DFT results

We ran MACE-MPA-0 (machine-learned potential) on AgSn (space group Pm3̄m) and found that its elastic stiffness c11 is 43.28 GPa, its elastic stiffness c12 is 51.34 GPa and its elastic stiffness c44 is 5.63 GPa. We ran DFT-PBE on Ba4GeBr4 (space group P-43m) and found that its elastic stiffness c11 is 27.67 GPa, its elastic stiffness c12 is 20.77 GPa and its elastic stiffness c44 is -3.02 GPa. We ran DFT-PBE on face-centered cubic tantalum (remark: doubtful: the cell is unstable against strain in DFT) and found that its elastic stiffness c11 is 106.4 GPa, its elastic stiffness c12 is 222.0 GPa and its elastic stiffness c44 is 59.60 GPa. We ran DFT-PBEsol on CeOSe (space group F4̄3m) (fixed CeOS cell) and found that its elastic stiffness c11 is 205.1 GPa, its elastic stiffness c12 is 112.9 GPa and its elastic stiffness c44 is -181.1 GPa. When Cu2Fe2PAs (space group P4mm) is calculated with PET-OMat-S (machine-learned potential), the elastic stiffness c11 is 117.2 GPa, the elastic stiffness c12 is 130.5 GPa, the elastic stiffness c13 is 87.98 GPa, the elastic stiffness c33 is 217.0 GPa and the elastic stiffness c44 is 37.17 GPa. When ScGaN₂O₈ (space group P4̄) is calculated with MACE-MPA-0 (machine-learned potential), the elastic stiffness c11 is 63.68 GPa, the elastic stiffness c12 is 16.19 GPa, the elastic stiffness c13 is 32.89 GPa, the elastic stiffness c33 is 49.04 GPa and the elastic stiffness c44 is -168.5 GPa. We ran DFT-r2SCAN on Na4Cd2CS2 (space group P4/mmm) (remark: doubtful: the cell is unstable against strain in DFT) and found that its elastic stiffness c11 is 70.05 GPa, its elastic stiffness c12 is 43.92 GPa, its elastic stiffness c13 is 10.54 GPa, its elastic stiffness c33 is 41.36 GPa and its elastic stiffness c44 is 12.64 GPa. When BeLu₂P₂S (space group P6̄m2) is calculated with PET-MAD-S 1.6+D3(BJ) (machine-learned potential) (remark: doubtful: the cell is unstable against strain in DFT), the elastic stiffness c11 is 103.1 GPa, the elastic stiffness c12 is 38.48 GPa, the elastic stiffness c13 is 46.73 GPa, the elastic stiffness c33 is 189.6 GPa and the elastic stiffness c44 is -25.80 GPa. We ran DFT-PBEsol on B2 NbRu (space group Pm-3m) (remark: doubtful: the cell is unstable against strain in DFT) and found that its elastic stiffness c11 is 153.0 GPa, its elastic stiffness c12 is 304.5 GPa and its elastic stiffness c44 is 75.79 GPa. When TiRh₂Al (space group P4/mmm) is calculated with DFT-r2SCAN (remark: doubtful: the cell is unstable against strain in DFT), the elastic stiffness c11 is 318.5 GPa, the elastic stiffness c12 is 140.5 GPa, the elastic stiffness c13 is 168.6 GPa, the elastic stiffness c33 is 296.2 GPa and the elastic stiffness c44 is 100.8 GPa. When AgMgN (space group P63/mmc) is calculated with PET-OMat-S (machine-learned potential), the elastic stiffness c11 is -153.4 GPa, the elastic stiffness c12 is 417.6 GPa, the elastic stiffness c13 is 44.05 GPa, the elastic stiffness c33 is 86.82 GPa and the elastic stiffness c44 is 8.93 GPa. We ran DFT-PBEsol on ThRu₂Pb₂ (space group I4/mmm) (remark: doubtful: the cell is unstable against strain in DFT) and found that its elastic stiffness c11 is 114.9 GPa, its elastic stiffness c12 is 148.5 GPa, its elastic stiffness c13 is 105.0 GPa, its elastic stiffness c33 is 193.0 GPa and its elastic stiffness c44 is 21.37 GPa. We ran MACE-MPA-0 (machine-learned potential) on AuCo₃In₄ (space group P3m1) and found that its elastic stiffness c11 is 56.40 GPa, its elastic stiffness c12 is 59.81 GPa, its elastic stiffness c13 is 71.93 GPa, its elastic stiffness c33 is 128.6 GPa and its elastic stiffness c44 is 11.22 GPa. We ran PBE+D3(BJ) on AgSbBr4 (space group P3m1) (remark: doubtful: the cell is unstable against strain in DFT) and found that its elastic stiffness c11 is 16.75 GPa, its elastic stiffness c12 is 30.36 GPa, its elastic stiffness c13 is 5.60 GPa, its elastic stiffness c33 is 12.38 GPa and its elastic stiffness c44 is 2.42 GPa. We ran SevenNet-0 (machine-learned potential) on BaZrS3 (space group P63/mmc) and found that its elastic stiffness c11 is 68.70 GPa, its elastic stiffness c12 is 35.92 GPa, its elastic stiffness c13 is 19.03 GPa, its elastic stiffness c33 is 96.94 GPa and its elastic stiffness c44 is -11.31 GPa. When AuMn (space group Pm3̄m) (fixed VMn cell) is calculated with PET-OMat-S (machine-learned potential), the elastic stiffness c11 is 418.2 GPa, the elastic stiffness c12 is 453.4 GPa and the elastic stiffness c44 is 254.1 GPa. When Cs₂CuAsBr₆ (space group Fm3̄m) is calculated with SevenNet-0 (machine-learned potential), the elastic stiffness c11 is -3.17 GPa, the elastic stiffness c12 is 36.23 GPa and the elastic stiffness c44 is 10.71 GPa. When NbGa₂ (space group P6₂22) is calculated with DFT-PBE (remark: doubtful: the cell is unstable against strain in DFT), the elastic stiffness c11 is 162.8 GPa, the elastic stiffness c12 is 77.16 GPa, the elastic stiffness c13 is 76.51 GPa, the elastic stiffness c33 is 278.9 GPa and the elastic stiffness c44 is -35.29 GPa. When bcc niobium is calculated with SevenNet-0 (machine-learned potential), the elastic stiffness c11 is 211.6 GPa, the elastic stiffness c12 is 156.7 GPa and the elastic stiffness c44 is -1.19 GPa. As measured, Nb (Im-3m) has a C11 of 242 GPa (bcc), a C12 of 134.7 GPa (bcc, single crystal) and a C44 of 29 GPa (bcc). We ran SevenNet-l3i5 (machine-learned potential) on Ag₅CuSn₆ (space group P3̄m1) and found that its elastic stiffness c11 is 66.80 GPa, its elastic stiffness c12 is 68.97 GPa, its elastic stiffness c13 is 47.72 GPa, its elastic stiffness c33 is 92.00 GPa and its elastic stiffness c44 is 22.23 GPa. When Cd₂AsBr (space group R3m) is calculated with PBE+D3(BJ) (remark: doubtful: the cell is unstable against strain in DFT), the elastic stiffness c11 is 48.34 GPa, the elastic stiffness c12 is 53.25 GPa, the elastic stiffness c13 is 12.68 GPa, the elastic stiffness c33 is 34.06 GPa and the elastic stiffness c44 is 4.02 GPa. When Na₄MnN₂S (space group P4/mmm) is calculated with MACE-MPA-0 (machine-learned potential), the elastic stiffness c11 is 121.8 GPa, the elastic stiffness c12 is 32.05 GPa, the elastic stiffness c13 is 7.35 GPa, the elastic stiffness c33 is 45.79 GPa and the elastic stiffness c44 is -45.60 GPa. We ran MACE-MPA-0 (machine-learned potential) on PdAg₄Cd₂Au (space group R3̄m) and found that its elastic stiffness c11 is 145.0 GPa, its elastic stiffness c12 is 74.06 GPa, its elastic stiffness c13 is 53.15 GPa, its elastic stiffness c33 is 163.2 GPa and its elastic stiffness c44 is 15.29 GPa. When NiAl₂ (space group I4/mmm) is calculated with EAM (force field), the elastic stiffness c11 is 48.85 GPa, the elastic stiffness c12 is 78.65 GPa, the elastic stiffness c13 is 68.92 GPa, the elastic stiffness c33 is 141.9 GPa and the elastic stiffness c44 is 33.42 GPa.